Simulation summary

Ba2MgCdAu4Zn4 (space group C2/m) was studied in HISS, where its volume equals 23.0 Å³/atom.

Al4AsSbBi2 (space group No. 10) was studied in TM (remark: doubtful: it includes the strain energy of another functional's geometry), where its formation energy equals 0.09 eV/atom.

Within PBEsol, K2LaTlI6 (space group R3) is found to have a bulk modulus of 12 GPa.

PdAuSn4 (space group P4/mmm) was studied in PBEsol, where its lowest optical phonon at the zone centre (negative if imaginary) equals 46.89 cm⁻¹, its resistivity from phonons at 300 K (in the basal plane) equals 15.83 μΩ cm, its resistivity from phonons at 300 K (along c) equals 15.16 μΩ cm, its electron-phonon coupling constant λ equals 0.591 and its electrons' mean free path at 300 K equals 7.505 nm.

BaSrZnSeO6 (space group No. 216) was studied in LDA, where its computed band gap equals 0.00 eV.

Within r2SCAN+D3(BJ)+SOC, Ta2Ir (space group No. 139) is found to have a volume of 16.6 Å³/atom.

lithium thiogallate (space group No. 122) was studied in PBEsol, where its electron effective mass equals 0.33 m_e.

Within PBEsol, hafnium lead carbide MAX phase (+0.75% (0001) biaxial strain) is found to have a density of states within about 0.2 eV of the Fermi level of 0.378 states/eV per atom, an energy relative to the unstrained cell of 1.705 meV/atom and a mean in-plane stress, positive in tension of 2.115 GPa.

Tl2VF6 (space group Fm-3m) was studied in r2SCAN (remark: doubtful: the cells may be in different spin or electronic states, so their differences needn't come from the stated change), where its lowest optical phonon at the zone centre (negative if imaginary) equals -793.3 cm⁻¹.

Cu2CrS4 (space group No. 121) (at p = 2 GPa) was studied in HISS, where its computed smallest direct gap equals 1.628 eV.

Within PBEsol, Cs2POF5 (space group No. 107) is found to have a lowest optical phonon at the zone centre (negative if imaginary) of 57.23 cm⁻¹, a mean electronic relative permittivity of 2.149, a long-wavelength refractive index (mean over directions) of 1.466 and a birefringence (extraordinary less ordinary index) of -0.003.

Within G0W0+BSE, Na2InAlS4 (space group No. 82) is found to have a refractive index at 589 nm with excitons of 2.157.

Within PBEsol, Ti3W5 (space group Pmm2) is found to have a lowest optical phonon at the zone centre (negative if imaginary) of 86.27 cm⁻¹.

Within PBEsol, Sr2HgO2Cl2 (space group C2/m) is found to have a volume of 21.6 Å³/atom.

KNaHgTe2 (space group I-4m2) was studied in MS2, where its hole mass (harmonic mean over directions) equals 0.163 m_e.

GeSi2 (space group No. 164) (at p = 2 GPa) was studied in PBEsol, where its lowest optical phonon at the zone centre (negative if imaginary) equals 71.67 cm⁻¹, its mean lattice thermal conductivity at 300 K equals 67.12 W/(m K), its lattice thermal conductivity across the c axis at 300 K equals 72.56 W/(m K) and its mean lattice thermal conductivity at 300 K with a single isotope of each element equals 76.60 W/(m K).

Within SevenNet-l3i5+D3(BJ) (machine-learned potential), CdMg3S3Se (space group No. 25) is found to have a bulk modulus of 56 GPa.

Within MACE-MPA-0 (machine-learned potential), Ni4CuAl3 (space group No. 123) is found to have a bulk modulus of 165 GPa.

Within HLE17, In2SSe2 (space group No. 44) is found to have an electron effective mass of 0.23 m_e.

SrLuCuSe3 (space group No. 63) was studied in r2SCAN, where its formation energy equals -1.76 eV/atom.

GaAlNP (space group No. 156) (ε_[0001] = +1.5%, uniaxial) was studied in PBEsol, where its energy relative to the unstrained cell equals 2.534 meV/atom and its uniaxial stress, positive in tension equals 3.543 GPa.

Ag2HgPbTe4 (space group No. 121) was studied in HSEsol, where its volume equals 33.4 Å³/atom.

Within r2SCAN, B4N2PAs (space group P3m1) (+1.5% shear strain between [11-20] and [0001]) is found to have a mean distance to the nearest neighbour of 1.708 Å, a shortest distance from As to its first shell of neighbours of 1.912 Å and a longest distance from As to its first shell of neighbours of 2.062 Å.

Au2BrI (space group No. 113) (ε_[110] = -1%, uniaxial) was studied in rVV10, where its energy relative to the unstrained cell equals 0.188 meV/atom and its uniaxial stress, positive in tension equals -0.203 GPa.

Within PBEsol+D3(BJ), GeSi5C5Sn (space group No. 156) (-0.8% (0001) biaxial strain) is found to have a density of states within about 0.4 eV of the Fermi level of 0.116 states/eV per atom.

TiNiP (space group No. 194) was studied in PBEsol, where its resistivity times mean free path, ρλ (in the basal plane) equals 12.47 10⁻¹⁶ Ω m², its resistivity times mean free path, ρλ (along c) equals 7.311 10⁻¹⁶ Ω m², its Poisson's ratio (Hill average) equals 0.304, its longitudinal speed of sound in a polycrystal equals 7.043 km/s, its transverse speed of sound in a polycrystal equals 3.738 km/s and its elastic Debye temperature equals 531.1 K.

Within r2SCAN, Ba3SrHf2Se6S2 (space group No. 5) is found to have a formation energy of -2.03 eV/atom.

Within PBEsol, MgLa3O (space group No. 221) is found to have a bulk modulus of 62 GPa.

Within r2SCAN+SOC, Nd2Ni2GeSi (space group No. 187) is found to have a magnetic moment of 1.20 μB/atom.

Within rSCAN, Fe2Rh (space group Fd-3m) is found to have a computed band gap of 0.00 eV.

Be4CdTe5 (space group No. 119) was studied in PET-OMAD-S (machine-learned potential), where its volume equals 24.3 Å³/atom.

Rb2SrCd2S4 (space group No. 12) (+2% biaxial strain parallel to (001), zero out-of-plane strain) was studied in PBEsol, where its static dielectric constant equals 11.7.